Simulation summary

a-HfO2/a-SiO2 stack, Hf atom (bonded to 5 O at 1.96 to 2.28 Å and 2 H at 2.00 to 2.33 Å; bonded to the added H; 1.5 Å into the amorphous HfO2 from the interface) at an O vacancy with added 2 H (charge 0; 0.6 Å into the amorphous HfO2 from the interface) in a stack by HSE06 ΔSCF (remark: atoms' shifts narrowly missed their lab check; one small model of the interface; includes a wider rearrangement of the stack; the frozen core made Hf's shifts 21% too large in test molecules) → Hf 4f BE shift (reference: mean peak position inside the amorphous HfO2, defect absent) -0.06 eV